Simulation summary

At the r2SCAN+rVV10 level, a freestanding (111)-oriented monoclinic Hf0.5Zr0.5O2 (P21/c) thin film with a thickness of 5 cation layers (Hf/Zr in alternate layers, double-sided adsorption, 3 HCl per side, cell area 49 Å²) (remark: the same calculation in HSE06 missed its lab check; sensitive to the arrangement of H; the k-mesh can miss a band edge) shows an IP (bulk VBM, higher-vacuum-level side) of 9.09 eV and an ionization energy from the bulk VBM at the surface with the lower vacuum level of 8.24 eV.

According to r2SCAN+rVV10, a slab model of the orthorhombic Pbcn HfO2 (001) surface (free-standing, 6 cation layers) (clean slab, indexed to a 4.9 × 5.7 × 5.2 Å bulk cell) (remark: the same calculation in HSE06 missed its lab check; the k-mesh can miss a band edge) has an ionization energy (IE) from the bulk VBM to the mean vacuum level of the two faces of 7.68 eV.

At the HSE06 on r2SCAN+rVV10 geometries level, a free-standing (100) slab of polar orthorhombic (Pca21) ZrO2 with 6 cation layers (c as the polar axis, biaxial strain of -3%, no adsorbates) (remark: not checked against measurements; the k-mesh can miss a band edge) shows an E_vac − E_VBM averaged over both surfaces of 8.59 eV, an EA (average of both surfaces) of 3.26 eV and a computed band gap Eg (counting any surface states) of 5.33 eV.